Simulation summary

Task: estimate the DFT-r2SCAN result for ordered In₀.₂Ga₀.₂Al₀.₆Sb (space group R3m) (R3m configuration, 21% heteroatomic pairs).
Answer: average electron effective mass 0.07 mₑ

Task: estimate the HISS result for TiRhCoCd (space group F4̄3m).
Answer: density of states N(E) averaged over approximately E_F ± 0.2 eV 0.098 states/eV per atom, G_Hill 90.62 GPa, Young's modulus (Voigt–Reuss–Hill average) 235.5 GPa, elastic stiffness constant C11 298.3 GPa, elastic stiffness constant C12 144.2 GPa and elastic stiffness constant C44 101.0 GPa

Task: estimate the DFT-HSE06 result for NbV₄Rh (space group F4̄3m) (under uniaxial strain of -1.5% in the [001] direction).
Answer: density of states N(E) averaged over approximately E_F ± 0.2 eV 0.799 states/eV per atom, strain energy 1.713 meV atom⁻¹ and uniaxial stress (tension positive) -2.567 GPa

Q: What does SevenNet-l3i5 (machine-learned potential) give for CdCoO₂ (space group P4/nmm) (remark: not the ground state)?
A: The G_Hill is 38.57 GPa, the Young's modulus (Voigt–Reuss–Hill average) is 106.4 GPa, the elastic stiffness constant C11 is 197.7 GPa, the elastic stiffness constant C12 is 126.2 GPa, the elastic stiffness constant C13 is 116.3 GPa and the elastic stiffness constant C33 is 209.0 GPa.